Computed values

crystal	case	theory	O-H distance in the transition state (breaking bond) [Å]	magnitude of the transition state's imaginary frequency (rigid slab) [cm-1]	net Bader charge on the adsorbate in the transition state [e]	zero-point correction to the forward barrier [eV]
CH3CH(CH3)OH(ads) → CH3CH(CH3)O(ads) + H(ads) on Ir(111) at a PF3 precoverage of 2.9 nm⁻²	periodic surface cell of 1.03 square nanometres	rev-vdW-DF2	1.49	831	-0.15	-0.21